ZrWGe4 in P2, biaxially strained by +0.5% in the (001) plane
functional: PET-MAD-S 1.6 (machine-learned potential)
elastic strain energy: 0.799 meV per atom
average in-plane stress (tensile positive): 1.541 GPa

ordered Sn1.5Ge1.5N4 in R-3m, biaxially strained by +0.75% in the (0001) plane
functional: PBEsol
V/N: 11.7 A^3/atom

ordered Sn1.5Si0.5C3 in R3m
functional: PBEsol
heat of formation: 1.37 eV per atom

1T-vanadium disulfide in P-3m1, using the TaS2 cell parameters
functional: PBE+D3(BJ)
mean Fermi velocity ⟨vF⟩: 1.839 10⁵ m/s
maximum site-projected spin moment: 0.954 μB

Sn4Ge2Se3Te3 in P2/m, at a pressure of 2 GPa
functional: r2SCAN
calculated bandgap energy: 0.00 eV

Zn5S3SeTe in Imm2, biaxially strained by -0.5% in the (001) plane
functional: r2SCAN
V/N: 21.7 A^3/atom

YAH (yttrium orthoaluminate)
functional: LAK
remark: doubtful: it includes the strain energy of another functional's geometry
total energy with respect to the Pm-3m structure: -21.63 meV per atom

beta-silicon carbide, +2.4% axial strain in the [001] direction
functional: PBEsol
mass per unit volume: 3.177 g cm⁻³
mean nearest-neighbor separation: 1.895 Å
d_min(Si–first shell): 1.895 Å
longest Si bond length in the first coordination shell: 1.895 Å
strain averaged over the two transverse directions: -0.586 %
lab value: unstrained SiC (β, cubic, F-43m): density = 3.21 g/cm³ (theoretical)